ScZr5 (Cm) by SevenNet-0 (machine-learned potential) → mean atomic volume 24 Å³/atom
Au3Cu (Pm-3m) by GGA-PBEsol → ν (Hill average) 0.404, vL (polycrystal) 3.575 km/s, polycrystalline shear wave velocity 1.437 km/s, Debye temperature ΘD from the average sound velocity 193.5 K
MgSe2Sn (C2/m) by r²SCAN → mean atomic volume 24 Å³/atom
AgLaPbSe3 (P21/m) by r²SCAN → energy at which optical absorption first reaches 10 per micrometre 2.420 eV, power reflection coefficient at 589 nm 33.28 %, refractive index at 589 nm 3.714, k (589 nm) 0.211, refractive index at 193 nm 1.439, k (193 nm) 1.737